Q: What does HISS give for C on Si's site near the interface of nitrided SiO2 on the polar faces of 4H-SiC (1.1 Å into the 4H-SiC from interface 2, the C face, (000-1), of 4H-SiC against nitrided SiO2, at a site bonded to 2 C + 2 N, Fermi level at the VBM of 4H-SiC, against graphite and Si) (remark: one site in one model; includes a wider rearrangement of the stack; its rebonding leaves an atom further out short of a bond; not checked against measurements)?
A: The formation energy, charge state +1 is 3.84 eV.

Task: estimate the DD-r2SCAN result for Ta on Hf's site next to a vacancy of Zr in HfZrO4 in Pc (an ordered alloy, in its lowest form at each charge) (remark: not checked against measurements).
Answer: relaxation volume (charge state -1, electron reservoir at the VBM) 1.0 Å3, relaxation volume of the defect with charge -1, electron chemical potential at the CBM -1.2 Å3, strain derivative of the defect formation energy, dE_f/dε, for biaxial tension in the (001) plane, q = -1, EF at the VBM 117 meV/% and linear coefficient of E_f(ε) for uniaxial stress in the [100] direction, ε > 0 in tension, charge state -1, εF at the VBM 87 meV/%

Task: estimate the r2SCAN result for InAs in F-43m (in biaxial tension in (100), equal strains in the plane, free along its normal).
Answer: relative volume change at 22% biaxial strain -20.3 %

Task: estimate the r2SCAN result for a Ga atom (bonded to 4 O; 3.44 Å from the defect) at interstitial H (charge -1; as H on metal; nearest metals Zn at 1.7 Å, Zn at 1.8 Å, In at 3.0 Å, Ga at 3.0 Å and In at 3.2 Å) in amorphous oxide with a metal composition of In:Ga:Zn = 2:1:2 (remark: not checked against measurements; a learned potential made the glass; usually not the lowest form at this charge; without the cell's charged background, about 0.2 eV higher per unit of positive charge; with the core hole its sign may differ).
Answer: Ga 1s binding energy shift in the initial-state approximation, relative to the Ga mean in the pristine film 0.03 eV and initial-state Ga 1s core-level binding energy shift relative to the same atom in the defect-free structure 0.06 eV

Task: estimate the PBEsol on HSE06 geometries result for a Ga_Al-Hf_Al pair in theta-Al2O3 (charge 0, spin 1/2, on the Al site with 4 O at a mean 1.77 Å and the Al site with 6 O at a mean 1.93 Å, about C1 symmetry, nucleus: O with 1 Al at 1.79 Å, 1 Ga at 1.87 Å and 1 Hf at 2.02 Å, 2.02 Å from the atom with the most spin) (remark: this charge is never the stable one).
Answer: isotropic ¹⁷O hyperfine constant A_iso -73.4 MHz, anisotropic part b of the ¹⁷O hyperfine interaction (A∥ = a_iso + 2b) -13.9 MHz, quadrupolar coupling constant χ of oxygen-17 -2.42 MHz and spin-up minus spin-down electron count in the atom's Voronoi cell 0.102 electrons

Q: What does LAK with a full core hole on r2SCAN geometries give for an O atom (neighbours Ga at 1.83 Å (which has 4 O), Ga at 1.88 Å (5 O), Ga at 1.91 Å (4 O); 3.2 Å from the defect) at an O vacancy (charge 0; the missing O was bonded to 2 Ga and 1 Zn; nearest metals Ga at 1.5 Å, Ga at 1.6 Å, Zn at 3.3 Å, Ga at 3.3 Å and Ga at 3.5 Å) in amorphous oxide of Ga and Zn in the atomic ratio 2:1 (1 eV broadening, energy scale calibrated to ZnO's measured peak) (remark: not checked against measurements; a learned potential made the glass)?
A: The O K-edge σ_abs at peak 1 of 3 is 0.96 Mb, the O K-edge XANES peak height (absolute cross section, 2nd of 3 peaks) is 1.01 Mb and the O K-edge NEXAFS cross section at the 3rd of 3 maxima is 0.84 Mb.

Task: estimate the dielectric-dependent r2SCAN hybrid on r2SCAN geometries result for Fe_Ga at the As-core Lomer edge dislocation in cubic GaAs in #216 (Burgers vector 1/2⟨110⟩, line along ⟨110⟩, glide plane (001), core structure: 5/7 ring, one defect per 16.0 Å of line) (remark: the same calculation in r2SCAN missed its lab check in Si; may be much too strong, as the cell's other dislocations add to the shear; includes the potential of a charged line, which depends on the cell; the crystal between the cell's cores is strongly sheared).
Answer: binding energy to the dislocation in charge state -1 (positive = attractive) 0.87 eV

Task: estimate the r2SCAN+rVV10 result for one Ar atom in amorphous SiOₓ with x = 1.5 (modelled as Si44O66) (at one cell's bottleneck, in a ring of 10 Si and 9 O atoms, centred 2.53 Å from the nearest atom of the undisturbed glass, closest contact Ar to O 2.73 Å) (remark: the glass is a bond-switching model).
Answer: length of the diffusive jump over the energy barrier 5.1 angstrom, largest net host-atom displacement for the hop across the barrier 0.2 angstrom, energy barrier for that single jump from its higher-energy side at coarser settings 0.24 eV and activation energy for that single hop out of the deeper well (coarser computational settings) 0.47 eV

Q: What does r2SCAN on r2SCAN+rVV10 geometries give for a slab model of the tetragonal ZrO2 (110) surface (P42/nmc, free-standing, 6 cation layers) (indexed on a 3.6 × 3.6 × 5.2 Å cell, with 3 H2O taken up on each face per 26 Å² cell) (remark: the same calculation in r2SCAN+rVV10 missed its lab check; the bare film is only metastable)?
A: The E_ads per H2O on the clean slab (negative if exothermic) is -1.348 eV.

Task: estimate the r2SCAN+rVV10//rev-vdW-DF2 result for Ni(iPr-dad)2 adsorbed on Al/Ni-terminated NiAl(110) precovered with 8.5 H per nm² (1.64 nm² cell, iPr-dad: 1,4-diisopropyl-1,4-diazabutadiene) (remark: the same calculation in rev-vdW-DF2 missed its lab check on clean surfaces).
Answer: energy of adsorption (negative = exothermic) -1.01 eV and change in adsorbate binding energy from the clean surface (positive = weakened, negative = strengthened) 0.21 eV

Task: estimate the RPBE result for grain boundary diffusion of Y along the Σ5 (210)[001] symmetric tilt grain boundary in fcc Rh (remark: the same calculation in r2SCAN missed its lab check).
Answer: migration energy of the Y–vacancy pair on Rh sites along [001] 2.50 eV and yttrium interstitial or interstitialcy migration barrier in the [1-20] direction 2.36 eV

Task: estimate the r2SCAN+rVV10 result for OH on Se's site in free-standing monolayer WSe2 (2H) under 2% biaxial compression (remark: not checked against measurements).
Answer: formation energy when neutral (from O2 gas, H2 gas and solid Se) -0.61 eV

Task: estimate the rev-vdW-DF2 result for the decomposition of surface-bound Ir(CH2CHCH2)(CO)3 to surface-bound Ir(CH2CHCH)(CO)3 and H on Ir(111) with 5.6 coadsorbed NH per nm² (1.61 nm² cell) (remark: this method missed its lab check on clean surfaces' barriers; the layer has a lower arrangement that the search missed; the barrier may be far too high, as the path may not begin at the reactant's lowest pose; the layer rearranges into a higher form than its reference, and a lower one may exist; the search may have missed a lower arrangement of the layer).
Answer: TS energy vs. gas-phase reactant -2.10 eV

Q: What does LAK on r2SCAN geometries give for a Zn atom (bonded to 4 O; 2.62 Å from the defect) at interstitial H (charge +1; as a hydroxyl; nearest metals Ga at 2.4 Å, Zn at 2.6 Å, Zn at 2.6 Å, Ga at 2.8 Å and Zn at 3.1 Å) in amorphous oxide with a metal composition of In:Ga:Zn = 1:3:6 (remark: such values missed their lab check; a learned potential made the glass)?
A: The nuclear quadrupole coupling constant C_Q of ⁶⁷Zn is 16.6 MHz.

Task: estimate the DD-PBE0 on HSE06 geometries result for Ga on Si's site next to Ga on Si's site in α-quartz SiO2 in P3221 (charge -1, spin 1/2, about C1 symmetry, nucleus: Ga with 4 O at 1.78 to 1.90 Å, part of the defect, 1.9 Å from the atom with the most spin).
Answer: ⁶⁹Ga quadrupolar coupling constant CQ 36.0 MHz and spin-up minus spin-down electron count in the atom's Voronoi cell -0.005 electrons

Q: What does r2SCAN with HSE06 band edges give for Au_i in cubic Ga3AlP4 in #215 (an ordered alloy) (remark: a lower state may be missing)?
A: The zero-phonon line for hole capture in charge state -1 is 1.52 eV, the E_rel (h⁺ capture at q = -1) is 0.31 eV, the average phonon energy for hole capture in charge state -1 is 29 meV, the Huang–Rhys factor S (lower bound, hole capture, q = -1) is 10.8, the crossing-point barrier for nonradiative multiphonon hole capture by the center in charge state -1 is 1.19 eV and the emission bandwidth at 300 K for hole capture by a center of charge -1 is 0.31 eV.

Task: estimate the ωB97M(2) with measured sublimation enthalpies result for the reaction 4 Zn(C2H5)2(g) + WOF4(g) → W(s) + 4 Zn(C2H5)F(g) + 7/2 C2H4(g) + CO(g) + 3 H2(g) (remark: the same calculation in ωB97M-V missed its lab check).
Answer: ΔrH(298 K) 4.19 eV

Task: estimate the r2SCAN with semicore states result for a Zn atom (bonded to 4 O at 1.94 to 2.01 Å) (the lower in coupling of 2 such) in amorphous oxide of In and Zn in the atomic ratio 1:5 (defect-free, quenched sample 6) (remark: such values missed their lab check; a learned potential made the glass; the sign means little, as η is near 1).
Answer: nuclear quadrupole coupling constant C_Q of ⁶⁷Zn 13.0 MHz

Task: estimate the HSE06-D3(BJ)//r2SCAN+rVV10 result for the reaction O-H* + (O)2Hf(NEtMe)2* → (O)3Hf(NEtMe)* + HNEtMe (later ligand exchange; following O-H* + Hf(NEtMe)4 → O-Hf(NEtMe)3* + HNEtMe and then O-H* + O-Hf(NEtMe)3* → (O)2Hf(NEtMe)2* + HNEtMe; the grafted Hf is bonded to three O of the surface) on hydroxylated monoclinic HfO2(-111) with 2.3×10¹⁴ cm⁻² terminal and 2.3×10¹⁴ cm⁻² bridging OH groups (1.31 nm² cell) (remark: r2SCAN+rVV10 missed its lab check on barriers; a lower path may exist; the path ends above the lowest product, and the step's own rise may be far lower).
Answer: maximum uphill energy along the full pathway through desorption, from any state to any later one 2.59 eV

Q: What does B3LYP-D4/C-PCM give for the third transition state in the aqueous cleavage of the Zr-O bond of ZrF3-OSi(OH)3 (a cluster model of a silicate of Zr) by H3PO4 (3 further explicit waters, etchant at 1 mol/L, a path on which the metal first binds the new group; at this point: Zr-O breaks)?
A: The Zr–O distance to the leaving group is 2.929 angstrom and the magnitude of the imaginary frequency ν‡ is 70 cm-1.

Task: estimate the HSE06 result for Co_Sn in cassiterite (SnO2) (charge -1, spin 2, about D2h symmetry, nucleus: O with 1 Co at 2.01 Å and 2 Sn at 2.05 Å, 2.01 Å from the atom with the most spin, mean of 2 alike).
Answer: p-orbital spin population in the atom's PAW sphere 0.101 electrons

Q: What does HSE06 (partly with r2SCAN force constants) + T-matrix and Boltzmann transport give for C_i in MgO (charge +4, no free-carrier scattering, 1e20 defects/cm³) (remark: the same calculation in r2SCAN missed its lab check on dopants that give free carriers; the defect's scattering is probably a little low)?
A: The avg. phonon-defect scattering rate (ΔIFC only, f = 2 THz) is 12 ns⁻¹, the avg. phonon-defect scattering rate (ΔIFC only, f = 3 THz) is 52 ns⁻¹, the avg. phonon-defect scattering rate (ΔIFC only, f = 4 THz) is 170 ns⁻¹, the avg. phonon-defect scattering rate (ΔIFC only, f = 6 THz) is 250 ns⁻¹, the avg. phonon-defect scattering rate (ΔIFC only, f = 8 THz) is 320 ns⁻¹ and the avg. phonon-defect scattering rate (ΔIFC only, f = 12 THz) is 370 ns⁻¹.

Q: What does optB88-vdW//rev-vdW-DF2 give for the reaction Hf(cyclo[CCHCHCHCH])(N(CH3)2)3* → Hf(N(CH3)2)3* + cyclo[CCHCHCHCH]* on Si-terminated HfSi(210) (axes b < c < a) (remark: the same calculation in rev-vdW-DF2 missed its lab check; an adsorbate's ring lies on the surface, and has nearly left its metal)?
A: The barrier height from the adsorbed reactant to the transition state is 0.91 eV.

Q: What does G0W0@ωB97X-D3(BJ)//ωB97X-D3(BJ) give for gaseous SiClI (name: chloroiodosilylene)?
A: The BE of occupied level 1 (levels counted from the highest, degeneracies grouped) is 9.5 eV, the BE of occupied level 2 (levels counted from the highest, degeneracies grouped) is 10.1 eV, the BE of occupied level 3 (levels counted from the highest, degeneracies grouped) is 10.4 eV, the BE of occupied level 4 (levels counted from the highest, degeneracies grouped) is 12.7 eV, the BE of occupied level 5 (levels counted from the highest, degeneracies grouped) is 12.8 eV and the BE of occupied level 6 (levels counted from the highest, degeneracies grouped) is 13.1 eV.

Task: estimate the rev-vdW-DF2 result for the band of the umbrella of CH3 bonded to C (one mode per cell) at the reacting site after the step N-H* + Si(nPr)(OMe)3 → N-Si(nPr)(OMe)2* + MeOH on β-Si3N4(0001) covered with NH2 (6.0 nm⁻²) and NH (6.0 nm⁻²) (1.5 nm² cell) (remark: such values missed their lab check in r2SCAN+rVV10; the product may have lower forms).
Answer: harmonic vibrational frequency 1354 cm-1

Q: What does r2SCAN+rVV10 give for N2H4 adsorbed on bare In0.5Ga0.5As(110) (coverage 0.69 per nm², intact) (remark: this method missed its lab check; the alloy is an ordered stand-in)?
A: The adsorption energy, defined as E(adsorbate/surface) − E(surface) − E(free adsorbate) is -1.42 eV.

Task: estimate the r2SCAN-D4/SMD//B3LYP-D4 with no outer waters result for the aqueous-phase ligand exchange [Au(C2H4O2)(OH)(H2O)2]²⁺ + C2H3O2⁻ → [Au(C2H3O2)2(H2O)2]⁺ + H2O (ligand, in any protonation state: acetate) (remark: the same calculation in ωB97M-V/SMD missed its lab check; the method's mean absolute error on like measurements is 10.1 log units).
Answer: binding constant expressed as log10 K at 25 °C 21.4

Task: estimate the transition-state theory on RPBE//r2SCAN+rVV10 result for the reaction N2H4 → NH2* + NH2* (dissociative adsorption) on adsorbate-free Cu(111) (0.88 nm² cell) (remark: r2SCAN+rVV10 missed its lab check on barriers).
Answer: log10 of the rate in s⁻¹ per unoccupied site for gas-phase reactant at 1 Torr crossing the barrier at 100 °C -9.0, log10 of the rate in s⁻¹ per unoccupied site for gas-phase reactant at 1 Torr crossing the barrier at 200 °C -6.6, log10 of the rate in s⁻¹ per unoccupied site for gas-phase reactant at 1 Torr crossing the barrier at 300 °C -5.0 and log10 of the rate in s⁻¹ per unoccupied site for gas-phase reactant at 1 Torr crossing the barrier at 400 °C -3.9

Q: What does DD-RSH-CAM give for Se_O in rhombohedral BaTiO3 in #160?
A: The distance between Se and its nearest neighbor O in the +4 charge state is 1.75 angstrom, the off-center distance of the Se dopant, charge state +4 is 1.06 angstrom, the distance between Se and its nearest neighbor O in the +2 charge state is 1.84 angstrom, the off-center distance of the Se dopant, charge state +2 is 0.27 angstrom, the distance between Se and its nearest neighbor Ti in the 0 charge state is 2.35 angstrom and the off-center distance of the Se dopant, charge state 0 is 0.08 angstrom.

Q: What does PBEsol ΔSCF on r2SCAN+rVV10 geometries give for a Cl atom (bonded to Ta of the surface) of reacted InCl3 (split into Cl2In (on Ta) and Cl (on Ta)) on bare cubic TaN(100), distorted (coverage 0.65 per nm²) (remark: not checked against measurements; the thin slab distorts; the surface is metastable, as it has a lower form; the slab is probably too thin, so it may be 0.4 eV off; other products may be lower)?
A: The Cl 2p3/2 BE shift (after adding the work function of the surface without adsorbates, reference: Cl attached to In in InCl3 vapor) is -4.08 eV.

Task: estimate the r2SCAN ΔSCF result for a Ge_Y-Si_Y pair in bixbyite Y2O3 (charge -2, on the Y site with 6 O at 2.25 to 2.33 Å, atom: Si with 3 O at 1.65 to 1.70 Å and 1 Ge at 2.58 Å, part of the defect) (remark: such values missed their lab check; the frozen core may make Si's shifts 10 to 20% too large).
Answer: Si 2p binding energy minus that of silicon substituting for yttrium in charge state +1 -1.86 eV, initial-state component of the Si 2p XPS chemical shift, referenced to silicon substituting for yttrium in the +1 charge state -1.27 eV and final-state contribution to the Si 2p core-level shift relative to Si on the Y site in charge state +1 -0.59 eV

Task: estimate the r2SCAN ΔSCF on r2SCAN+rVV10 geometries result for a C atom (in C7H19N2Sn; bonded to 3 H and C; one of 2 alike) of the adsorbed product of the step O-H* + Sn(iPr)(NMe2)3 → O-Sn(iPr)(NMe2)2* + HNMe2 on hydroxylated (0001) surface of wurtzite ZnO with 5.6 bridging OH groups per nm² (coverage 0.92 per nm²) (remark: not checked against measurements; the slab has an unscreened polarization field; the product may have lower forms).
Answer: core-level C 1s binding-energy shift (relative to C bonded to 3 H and C in gaseous Sn(iPr)(NMe2)3) -1.53 eV, initial-state part of the C 1s shift (relative to C bonded to 3 H and C in gaseous Sn(iPr)(NMe2)3) -0.65 eV and final-state (screening) part of the C 1s shift (relative to C bonded to 3 H and C in gaseous Sn(iPr)(NMe2)3) -0.88 eV